Simulation summary

β-Si<sub>3</sub>N<sub>4</sub>(0001) with surface densities of 6.0 nm⁻² for NH<sub>2</sub> and 6.0 nm⁻² for NH, band of the N-C stretch of CH2 bonded to C and N (mixed with the N-C stretch of CH3 bonded to N; the higher in wavenumber of 2 such; 3 modes per cell) at the reacting site after the step N-H* + Hf(NEtMe)4 → N-Hf(NEtMe)3* + HNEtMe, slab model with a cell area of 1.5 nm²
functional: r2SCAN+rVV10
remark: such values missed their lab check in r2SCAN+rVV10; the product may have lower forms
harmonic wavenumber (intensity-weighted mean): 1158 cm-1

amorphous In-Ga-Zn oxide (In:Ga:Zn = 4:2:3), O atom (neighbours Zn at 1.91 Å (which has 4 O), Zn at 1.94 Å (4 O), In at 2.01 Å (5 O); 3.25 Å from the defect) at an O vacancy (charge +2; the missing O was bonded to 1 In, 1 Ga and 1 Zn; nearest metals Zn at 2.2 Å, In at 2.2 Å, Ga at 2.3 Å, Zn at 3.3 Å and In at 3.4 Å), 1 eV broadening, energy scale calibrated to ZnO's measured peak
functional: r2SCAN with half a core hole
remark: not checked against measurements; a learned potential made the glass
peak cross-section of the O K-edge absorption (1st of 3 peaks): 0.80 Mb
peak cross-section of the O K-edge absorption (2nd of 3 peaks): 1.04 Mb
peak cross-section of the O K-edge absorption (3rd of 3 peaks): 0.85 Mb

transition state in the aqueous oxidation of the Ge-Si bond of GeH(SiH3)2-SiH3 (a cluster model of SiGe) by peracetic acid, 3 further explicit waters, etchant at 1 mol/L, one-step oxidation; at this point: Ge-O forms, Si-O forms, Ge-Si breaks, O-O breaks and 4 H transfers
functional: B3LYP-D4/C-PCM
Ge-Si distance (bond to the leaving group): 2.497 Å
magnitude of the imaginary frequency: 454 cm-1
Ge-O distance (forming bond): 2.672 Å
angle between the forming bond and the bond to the leaving group: 41 degrees

hydroxylated monoclinic HfO<sub>2</sub>(-111) surface (2.3 terminal OH/nm², 2.3 bridging OH/nm²), surface Hf atom (bonded to 6 O, and to O of the adsorbate; 1.6 Å below the adsorbate-free surface's top heavy atom) beside the adsorbed product of the step O-H* + O-Ga(OH)2* → (O)2Ga(OH)* + H2O (earlier: GaMe3 binds at O-H and loses Me as CH4, then H2O replaces the grafted group's Me with OH, releasing CH4 (twice)), adsorption density 0.76 nm⁻²
functional: r2SCAN on r2SCAN+rVV10 geometries
remark: the product may have lower forms
Bader charge of Hf (ground state): 2.64 e
Bader charge of Hf (with the core hole, counting its charge): 2.77 e

Zr [P6<sub>3</sub>/mmc, hexagonal], Pd interstitial migration
functional: RPBE on r2SCAN geometries
remark: not checked against measurements
solution energy at the highest saddle (against bulk Pd): 1.03 eV

Si<sub>2</sub>N<sub>2</sub>O [Cmc2<sub>1</sub>, orthorhombic], Al replacing Si paired with a N antisite on the O site, 0 charge state, S = 1, near-C1 symmetry
functional: r2SCAN on HSE06 geometries
remark: such values missed their lab check; not corrected for spin contamination
zero-field splitting D (spin-spin part only): 40506 MHz
size of the zero-field splitting E (spin-spin part only): 296 MHz

bilayer of GaSe-type Ga2SeTe (Se-Ga-Ga-Te from the bottom) on ZrSe2 in AbC CbbC stacking, registry given bottom first, anions in caps, strained to a shared lattice constant a
functional: optB86b-vdW
remark: not checked against measurements; rough, as the gap is nearly or fully closed
electrostatic potential step (vacuum above minus below): 503.1 mV

Sb at the Σ5 (001) twist boundary in face-centred cubic Cu, one impurity atom per 0.64 nm²
functional: RPBE
remark: the same calculation in r2SCAN missed its lab check
segregation energy from a substitutional site in bulk Cu (negative if bound) (most stable site): -0.58 eV

gaseous Mo(PhEt)2, name: bis(ethylbenzene)molybdenum
functional: binary-encounter-Bethe (BEB) theory on Hartree-Fock orbitals with an ωB97M-V threshold
remark: not checked against measurements
electron-impact ionization rate coefficient (Maxwellian electrons, kT = 2 eV): 6e-15 m³/s
electron-impact ionization rate coefficient (Maxwellian electrons, kT = 3 eV): 2.4e-14 m³/s
electron-impact ionization rate coefficient (Maxwellian electrons, kT = 5 eV): 9.5e-14 m³/s

Mg diffusion along the symmetric tilt grain boundary of hcp Ru with boundary plane (11-21) and tilt axis [1-100]
functional: DFT (PBEsol)
remark: the same calculation in r2SCAN missed its lab check
segregation energy from its most stable site in bulk Ru (negative if bound): -0.63 eV

2H-WS<sub>2</sub>:Ru (P63/mmc, [Ru] = 7.7×10²⁰ cm⁻³, 4.17% of W sites), bulk, neutral dopants in a periodic supercell, pristine r2SCAN+rVV10 lattice constants, C2v site symmetry, SOC neglected
functional: LAK on r2SCAN+rVV10 geometries
remark: not checked against measurements; another form is close in energy, and other methods may prefer it
shift on doping of the fourth-lowest level into which the conduction band edge splits: 0.034 eV
spectral weight of the fourth-lowest level into which the conduction band edge splits: 20 %
shift on doping of the fifth-lowest level into which the conduction band edge splits: 0.274 eV
spectral weight of the fifth-lowest level into which the conduction band edge splits: 11 %

rhenium in place of an hafnium atom in amorphous Hf<sub>41</sub>Si<sub>11</sub>N<sub>48</sub>, arithmetic mean over sites
functional: r2SCAN meta-GGA
remark: a learned potential made the glass
Bader charge of Re: 0.67 e
Bader volume of Re: 17.2 Å³
magnetic moment of Re: 0.1 μB
distance from Re to its nearest atom: 2.11 Å

HfSiO4 [I41/amd], Al on Si's site next to Ti on Hf's site, charge 0, spin 1/2, about Cs symmetry, nucleus: Si with 4 O at 1.63 Å, 3.19 Å from the atom with the most spin
functional: HSE06 hybrid DFT
remark: the isotropic part lacks core polarization
isotropic ²⁹Si hyperfine coupling a: 2.09 MHz
axial ²⁹Si hyperfine coupling b (A∥ = a + 2b): -0.35 MHz

amorphous InZnO_x (In/Zn = 1/2), In atom (bonded to 5 O and 1 H; to 5 O without the defect; 1.89 Å from the defect) at interstitial H (charge -1; as H on metal; nearest metals Zn at 1.8 Å, In at 1.9 Å, In at 2.3 Å, Zn at 2.8 Å and Zn at 3.2 Å)
functional: r2SCAN meta-GGA
remark: not checked against measurements; a learned potential made the glass; usually not the lowest form at this charge; includes a lasting rearrangement of the glass; without the cell's charged background, about 0.2 eV higher per unit of positive charge; with the core hole its sign may differ
initial-state In 1s binding-energy shift (relative to its element's mean in the defect-free film): 0.06 eV
initial-state In 1s binding-energy shift (relative to the same atom without the defect): -0.10 eV

initially unpassivated silicon (111), 2×2 adatom model with rest atoms, after adsorbing 3.9 chlorine atoms per nm², in-plane supercell area: 1.53 nm2
functional: r2SCAN+rVV10
remark: from a provisional projection
mean Cl-Si ICOHP (added Cl bonded to 1 Si): -6.99 eV
mean Cl-Si bond order ICOBI (added Cl bonded to 1 Si): 0.87

a-HfO<sub>2</sub>/a-Al<sub>2</sub>O<sub>3</sub> stack, O vacancy (charge +2; 0.1 Å into the amorphous Al2O3 from the interface; nearest its centre are O at 2.1 Å, Al at 2.1 Å and O at 2.4 Å) in a stack
functional: PBEsol on HSE06 geometries
remark: atoms' shifts narrowly missed their lab check; one small model of the interface; includes a wider rearrangement of the stack; atoms move off their sites; a lower structure may be missing
initial-state O 1s binding-energy shift caused by the defect (one atom 2.7 Å from the defect's centre, the higher in value of 2 sorts there): 0.57 eV
initial-state O 1s binding-energy shift caused by the defect (one atom 3.0 Å from the defect's centre): 0.44 eV
initial-state Al 2p binding-energy shift caused by the defect (one atom 3.1 Å from the defect's centre, the lower in value of 2 sorts there): 0.36 eV
initial-state Al 2p binding-energy shift caused by the defect (one atom 3.1 Å from the defect's centre, the higher in value of 2 sorts there): 0.55 eV
initial-state O 1s binding-energy shift caused by the defect (one atom 3.1 Å from the defect's centre, the lower in value of 2 sorts there): -0.38 eV
initial-state O 1s binding-energy shift caused by the defect (one atom 3.1 Å from the defect's centre, the higher in value of 2 sorts there): 0.28 eV